Computed values

| crystal | space group | method | energy of formation [eV/atom] |
|---|---|---|---|
| monoclinic ZnFe2(AsO3)2(OH)2 | C2/m, no. 12 | r2SCAN+U | -1.38 |